First-principles data

| Compound | Case | Theory | Remark | Result |
|---|---|---|---|---|
| Si(001)-(2×1):Cl at an in-plane strain of +1.5% | reaction H(g) + Cl* → HCl(g) (abstraction by a radical) at a surface Si atom, surface supercell of 2.44 nm² | r²SCAN+rVV10 | not checked against measurements | adsorption energy before reaction (negative if bound) -0.04 eV; reaction energy (from the separated reactants to the separated products) -0.38 eV; reaction energy (from the separated reactants to the adsorbed products, before desorption) -0.51 eV; desorption energy of the gaseous product 0.13 eV |
| SiO2(101) surface (α-cristobalite) bearing 4.9 OH/nm² as single silanols | reaction O-Hf(MeCp)2(OMe)* + H2O → O-Hf(MeCp)2(OH)* + MeOH (co-reactant's ligand exchange; following O-H* + Hf(MeCp)2Me(OMe) → O-Hf(MeCp)2(OMe)* + CH4; the grafted Hf is bonded to one O of the surface), surface supercell of 1.63 nm² | HSE06-D3(BJ)//r²SCAN+rVV10 | not checked against measurements | adsorption energy before reaction (negative if bound) -0.75 eV; reaction energy (from the separated reactants to the separated products) 0.05 eV; reaction energy (from the separated reactants to the separated products, at the best site found) -0.09 eV; reaction energy (from the separated reactants to the adsorbed products, before desorption) -0.03 eV; desorption energy of the gaseous product 0.08 eV |